We ran r²SCAN+D3(BJ)-ATM on a neutral P-on-V antisite in CrVO4-type PVO4 (space group Cmcm) (36-atom cell, from the pure elements) (remark: not the ground state; doubtful: it includes the strain energy of another functional's geometry) and found that its ΔEf is 5.71 eV.
We ran DFT (LDA) on a neutral Mg vacancy in rhombohedral K₂MgC₂O₆ (space group R-3m) (44-atom cell, from the pure elements) (remark: doubtful: it includes the strain energy of another functional's geometry) and found that its ΔEf is 8.33 eV.